Q: What does DFT-HSE06 give for the (110) surface of Ni$_{2}$PtRu in P4/mmm, #123 (5.6 Å film) (remark: doubtful)?
A: The average DOS within approximately ±0.2 eV of the Fermi level is 0.665 states/eV per atom.

Task: estimate the DFT-HSE06 result for the (110) surface of Ga$_{5}$Co$_{4}$Mn in P4/mmm, #123 (4.0 Å film).
Answer: average DOS within approximately ±0.2 eV of the Fermi level 0.178 states/eV per atom, spin polarization near E$_{F}$ 45.12 % and maximum spin magnetic moment on a single atom 4.314 μ_B

Q: What does rev-vdW-DF2 give for a (0001)-oriented film of Au$_{2}$PdMg$_{4}$ (about 15 Å thick (on the ordered crystal's own axes))?
A: The average DOS within approximately ±0.2 eV of the Fermi level is 0.367 states/eV per atom.

Q: What does DFT-HSE06 give for the (0001) surface of Ag$_{7}$Pd$_{2}$ in P$\bar{3}$1m, #162 (20.8 Å film)?
A: The average DOS within approximately ±0.2 eV of the Fermi level is 0.241 states/eV per atom.

Q: What does DFT-HSE06 give for the (100) surface of Ta2AuAl in I4/mmm (7.8 Å film)?
A: The average DOS within approximately ±0.2 eV of the Fermi level is 0.537 states/eV per atom.

Q: What does HSE03 give for the (10$\bar{1}$0) surface of Ni$_{2}$Nb in P6$_{3}$/mmc, #194 (4.1 Å film)?
A: The average DOS within approximately ±0.2 eV of the Fermi level is 0.942 states/eV per atom.

Task: estimate the HISS result for Rh$_{3}$Sc in Pm$\bar{3}$m, #221.
Answer: average DOS within approximately ±0.2 eV of the Fermi level 0.584 states/eV per atom and mean Fermi velocity ⟨v$_{F}$⟩ 5.752 10⁵ m/s

Q: What does DFT-HSE06 give for AlMnCr in I4mm, #107?
A: The average DOS within approximately ±0.2 eV of the Fermi level is 0.409 states/eV per atom and the mean Fermi velocity ⟨v$_{F}$⟩ is 4.168 10⁵ m/s.

Task: estimate the r2SCAN+D3(BJ)-ATM+SOC result for Zn$_{3}$HfMg$_{2}$ in P4/mmm, #123.
Answer: average DOS within approximately ±0.2 eV of the Fermi level 0.359 states/eV per atom

Task: estimate the MS-PBEl result for Ni$_{2}$CoTa in I$\bar{4}$m2, #119.
Answer: average DOS within approximately ±0.2 eV of the Fermi level 0.796 states/eV per atom and mean Fermi velocity ⟨v$_{F}$⟩ 2.665 10⁵ m/s

Task: estimate the DFT-PBEsol result for the (110) surface of Pd3Ni2 in C2/c (8.2 Å film).
Answer: average DOS within approximately ±0.2 eV of the Fermi level 1.601 states/eV per atom, spin polarization near E$_{F}$ -72.70 % and maximum spin magnetic moment on a single atom 0.952 μ_B

Q: What does TM give for a nanosheet of ordered InSbSe$_{1.5}$Te$_{1.5}$ in P1, #1 (1 layer)?
A: The average DOS within approximately ±0.2 eV of the Fermi level is 0.331 states/eV per atom.

Q: What does DFT-PBEsol give for the (11$\bar{2}$0) surface of GaHf$_{2}$N in R3m, #160 (6.3 Å film)?
A: The average DOS within approximately ±0.2 eV of the Fermi level is 0.596 states/eV per atom.

Task: estimate the GAM result for a (110)-oriented film of PtSc (about 14 Å thick, with Pd for the outermost Pt).
Answer: average DOS within approximately ±0.2 eV of the Fermi level 0.721 states/eV per atom

Q: What does OFR2 give for a (100)-oriented film of Ag$_{6}$Pt$_{5}$ (about 9 Å thick ({211} on the underlying cubic axes), with Pd for the outermost Pt)?
A: The average DOS within approximately ±0.2 eV of the Fermi level is 0.543 states/eV per atom.

Task: estimate the HISS+SOC result for the (0001) surface of W$_{3}$Nb$_{4}$ in R$\bar{3}$m, #166 (13.0 Å film).
Answer: average DOS within approximately ±0.2 eV of the Fermi level 0.614 states/eV per atom

Q: What does SCAN+rVV10 give for AlPd$_{2}$Y$_{2}$ in P4/mbm, #127?
A: The average DOS within approximately ±0.2 eV of the Fermi level is 0.595 states/eV per atom.

Task: estimate the DFT (LDA) result for a nanosheet of NiFeSe$_{4}$ in C2/m, #12 (2 layers).
Answer: average DOS within approximately ±0.2 eV of the Fermi level 0.702 states/eV per atom, spin polarization near E$_{F}$ -48.54 % and maximum spin magnetic moment on a single atom 1.406 μ_B

Task: estimate the optB88-vdW result for a (0001)-oriented film of AgPd$_{2}$Sc$_{4}$ (about 15 Å thick (on the ordered crystal's own axes), with Lu for the outermost Sc).
Answer: average DOS within approximately ±0.2 eV of the Fermi level 0.913 states/eV per atom

Q: What does DFT (LDA) give for the (110) surface of Sn$_{4}$Au in I4$_{1}$/a, #88 (8.8 Å film)?
A: The average DOS within approximately ±0.2 eV of the Fermi level is 0.434 states/eV per atom.

Task: estimate the WC result for a (10$\bar{1}$0)-oriented film of Cu$_{6}$La$_{2}$Sr (about 13 Å thick ({11-20} on the underlying hexagonal axes), with Ag for the outermost Cu).
Answer: average DOS within approximately ±0.2 eV of the Fermi level 0.711 states/eV per atom

Q: What does DFT-PBEsol give for the (11$\bar{2}$0) surface of Ni$_{3}$Pd$_{2}$Co$_{3}$ in R3m, #160 (6.4 Å film)?
A: The average DOS within approximately ±0.2 eV of the Fermi level is 1.322 states/eV per atom, the spin polarization near E$_{F}$ is -68.59 % and the maximum spin magnetic moment on a single atom is 1.964 μ_B.

Task: estimate the DFT-PBEsol result for ordered W$_{0.5}$Mo$_{0.5}$Ge in P$\bar{6}$m2, #187.
Answer: average DOS within approximately ±0.2 eV of the Fermi level 0.335 states/eV per atom, mean Fermi velocity ⟨v$_{F}$⟩ 4.265 10⁵ m/s, G$_{H}$ 102.8 GPa, Hill Young's modulus E$_{H}$ 264.3 GPa, elastic stiffness constant C$_{11}$ 273.9 GPa and elastic stiffness constant C$_{12}$ 120.0 GPa

Q: What does DFT (LDA) give for the (001) surface of Al$_{4}$Cu$_{2}$Ti$_{3}$ in C2/m, #12 (13.5 Å film)?
A: The average DOS within approximately ±0.2 eV of the Fermi level is 0.597 states/eV per atom.